MoSe4Br in P-1 by r2SCAN+rVV10 → hole effective mass at 13° from the b axis 1.1 m0, effective mass of holes at an angle of 13° to [10−1] 1.7 m0, effective mass of holes at an angle of 22° to [101] 3.3 m0
In3AsSe3 in No. 8 by r2SCAN+rVV10 → mh* along b 0.33 m0, hole mass 33° off the ab-plane normal 4.1 m0, effective mass of holes at 33° to the a-axis 4.9 m0
Cr2BiRbO8 in No. 52 by r2SCAN → mh* along b 2.3 m0, a-axis hole mass mh,a 3.7 m0, mh* along c 8.0 m0
Fe7Ca2O11 in No. 12 by r2SCAN+U → mh* along b 1.7 m0